According to r²SCAN+rVV10, CdPbSbAs (Cc) has a density of 6.57 g/cm³, an energy above competing phases of 129 meV/atom, a cohesive energy of 2.56 eV/atom and a states at Fermi level of 0.03 per eV per atom.

In experiments on Cu2ZnGeS4 (Pmn21), the density is 4.35 g/cm³ (orthorhombic wurtz-stannite, calculated from X-ray cell). According to r2SCAN meta-GGA, wurtzite-stannite copper zinc germanium sulfide (Pmn21) has a density of 4.40 g/cm³, an energy above competing phases of 6 meV/atom and a cohesive energy of 3.67 eV/atom.